formula  space group  system  functional  remark  result
epitaxial Os strained to the in-plane lattice of Cu(110)  -  2 monolayers  r2SCAN+rVV10  -  electronic work function (EWF) 5.25 eV; d_min(first layer–Cu_sub) 2.66 Å; Bader charge per atom in the first layer -0.06 e; layer-resolved Hirshfeld spin moment per atom of the top layer, absolute value 0.00 μ_B; d-band center of the top layer relative to the Fermi level -1.82 eV
NO-covered Ru(0001)  -  in-plane cell area 1.02 nm²  rev-vdW-DF2  lies above a mixture of thinner and denser layers in rev-vdW-DF2  WF at 5.9 per nm² 6.42 eV; adsorbate Bader charge, averaged over the adlayer, at 5.9 adsorbates/nm² -0.55 e
tetragonal TaAs  I4₁md, no. 109  freestanding [100]-oriented nanowire, 0.8 nm in diameter,, 10 atoms per unit cell, composition Ta₅As₅  RPBE on rescaled r2SCAN geometries  this method missed its lab check on elements' work functions  workfunction ϕ 3.95 eV
initially bare Mo(110), after adsorbing 3.6 H per nm²  -  0.84 nm² cell  r2SCAN+rVV10  this method missed its lab check on level shifts  electronic work function 4.65 eV; work-function difference, modified minus unmodified surface -0.01 eV
pseudomorphic Pt on Al(110)  -  3 monolayers  r2SCAN+rVV10  the first layer mixes with or tears the substrate; a form with a torn or sheared substrate is lower  electronic work function (EWF) 5.55 eV; d_min(first layer–Al_sub) 2.46 Å; Bader charge per atom in the first layer -2.02 e; layer-resolved Hirshfeld spin moment per atom of the top layer, absolute value 0.00 μ_B; d-band center of the top layer relative to the Fermi level -2.21 eV
cubic IrAl  Pm3̄m, no. 221  freestanding 0.64 nm (110) film, 3-atomic-layer-thick film  RPBE on rescaled r2SCAN geometries  this method missed its lab check on elements' work functions  workfunction ϕ 4.89 eV
epitaxial Pt strained to the in-plane lattice of Nb(100)  -  2 monolayers  r2SCAN+rVV10  -  electronic work function (EWF) 5.05 eV; d_min(first layer–Nb_sub) 2.63 Å; Bader charge per atom in the first layer -0.84 e; layer-resolved Hirshfeld spin moment per atom of the top layer, absolute value 0.00 μ_B; d-band center of the top layer relative to the Fermi level -1.87 eV
cubic Al  Fm3̄m, no. 225  freestanding 1.15 nm (111) film, 5-atomic-layer-thick film  RPBE on rescaled r2SCAN geometries  this method missed its lab check on elements' work functions  workfunction ϕ 4.03 eV
atomic C adlayer on Si-terminated hexagonal MoSi₂(101̄1)  -  in-plane cell area 1.07 nm²  rev-vdW-DF2  -  WF at 0.9 per nm² 4.88 eV; adsorbate Bader charge, averaged over the adlayer, at 0.9 adsorbates/nm² -2.34 e
Cr adatom on free-standing graphene with a H-passivated six-atom pore (one ring missing), one H on each of the 6 rim atoms  -  initial adsorption site, periodic layer of 72 atoms per supercell  r2SCAN+rVV10  -  electron work function at the surface on the atom's side 4.01 eV
cubic W  Im3̄m, no. 229  freestanding 0.45 nm (110) film, 2-atomic-layer-thick film  RPBE on rescaled r2SCAN geometries  this method missed its lab check on elements' work functions  workfunction ϕ 4.43 eV
cubic Au  Fm3̄m, no. 225  freestanding [100]-oriented nanowire, 0.47 nm in diameter,, periodic cell containing 4 atoms  RPBE on rescaled r2SCAN geometries  this method missed its lab check on elements' work functions  workfunction ϕ 5.03 eV
epitaxial Cu strained to the in-plane lattice of Pt(111)  -  2 monolayers  r2SCAN+rVV10  the slab's magnetism may be an artefact  electronic work function (EWF) 4.43 eV; d_min(first layer–Pt_sub) 2.61 Å; Bader charge per atom in the first layer 0.21 e; layer-resolved Hirshfeld spin moment per atom of the top layer, absolute value 0.00 μ_B; d-band center of the top layer relative to the Fermi level -2.32 eV
Al(CH₃)-covered Rh(111)  -  in-plane cell area 1.01 nm²  rev-vdW-DF2  -  WF at 1.0 per nm² 5.08 eV; adsorbate Bader charge, averaged over the adlayer, at 1.0 adsorbates/nm² 1.25 e; WF at 4.0 per nm² 4.67 eV; adsorbate Bader charge, averaged over the adlayer, at 4.0 adsorbates/nm² 1.25 e; WF at 6.0 per nm² 4.56 eV; adsorbate Bader charge, averaged over the adlayer, at 6.0 adsorbates/nm² 1.24 e
one Cr atom on suspended single-layer 1T-TiS₂ with a closest-spaced pair of V_S, one per face  -  initial adsorption site, periodic layer of 46 atoms per supercell  r2SCAN+rVV10  -  electron work function at the surface on the atom's side 5.21 eV
layer of N adatoms on the (110) surface of RhAl with mixed Al-Rh termination  -  in-plane cell area 1.01 nm²  rev-vdW-DF2  the surface itself rearranges  WF at 11.9 per nm² 4.63 eV; adsorbate Bader charge, averaged over the adlayer, at 11.9 adsorbates/nm² -1.69 e
overlayer of SiH₃ on Si-terminated NbSi₂(101̄2)  -  in-plane cell area 1.53 nm²  rev-vdW-DF2  at best metastable in rev-vdW-DF2; lies above a mixture of thinner and denser layers in rev-vdW-DF2  WF at 9.1 per nm² 4.88 eV; adsorbate Bader charge, averaged over the adlayer, at 9.1 adsorbates/nm² -0.10 e
cubic Al₃Sc  Pm3̄m, no. 221  freestanding [110]-oriented nanowire, 0.47 nm in diameter,, 6 atoms per unit cell, composition Al₄Sc₂  RPBE on rescaled r2SCAN geometries  this method missed its lab check on elements' work functions  workfunction ϕ 3.61 eV
overlayer of CH₃O on Al-terminated Al₃Ti(110)  -  in-plane cell area 1.4 nm²  rev-vdW-DF2  the surface itself rearranges; may be far too high, as forms that rebuild the surface were set aside  WF at 12.9 per nm² 2.52 eV; adsorbate Bader charge, averaged over the adlayer, at 12.9 adsorbates/nm² -0.91 e
one Sb atom on suspended graphene containing a single C vacancy  -  initial adsorption site, periodic layer of 71 atoms per supercell  r2SCAN+rVV10  -  electron work function at the surface on the atom's side 4.26 eV
overlayer of CH₃ on Si-terminated CoSi₂(111)  -  in-plane cell area 1.12 nm²  rev-vdW-DF2  at best metastable in rev-vdW-DF2; a forced packing, past saturation  WF at 12.6 per nm² 3.62 eV; adsorbate Bader charge, averaged over the adlayer, at 12.6 adsorbates/nm² -0.59 e
epitaxial Ru strained to the in-plane lattice of Re(0001)  -  1 ML film  r2SCAN+rVV10  -  electronic work function (EWF) 4.53 eV; d_min(first layer–Re_sub) 2.57 Å; Bader charge per atom in the first layer -0.20 e; layer-resolved Hirshfeld spin moment per atom of the top layer, absolute value 0.00 μ_B; d-band center of the top layer relative to the Fermi level -1.48 eV
adlayer of atomic C on Si-terminated PtSi(011) (axes b < a < c)  -  in-plane cell area 1.58 nm²  rev-vdW-DF2  -  WF at 0.6 per nm² 5.03 eV; adsorbate Bader charge, averaged over the adlayer, at 0.6 adsorbates/nm² -1.64 e; WF at 2.5 per nm² 4.99 eV; adsorbate Bader charge, averaged over the adlayer, at 2.5 adsorbates/nm² -1.70 e; WF at 5.1 per nm² 4.89 eV; adsorbate Bader charge, averaged over the adlayer, at 5.1 adsorbates/nm² -1.69 e
epitaxial Re strained to the in-plane lattice of W(100)  -  1 ML film  r2SCAN+rVV10  the slab's magnetism may be an artefact  electronic work function (EWF) 4.25 eV; d_min(first layer–W_sub) 2.59 Å; Bader charge per atom in the first layer -0.55 e; layer-resolved Hirshfeld spin moment per atom of the top layer, absolute value 0.01 μ_B; d-band center of the top layer relative to the Fermi level -0.60 eV